DFT results

r²SCAN+rVV10 predicts that a single W adatom on W(110) with the in-plane lattice compressed by 1.5% in both directions has a distance to the nearest W atom (at its lowest site) of 2.45 Å, a height above the clean surface's outermost atom (at its lowest site) of 1.86 Å, a Bader charge (at its lowest site) of -0.19 e and a magnitude of its Hirshfeld spin moment (at its lowest site) of 0.00 μB.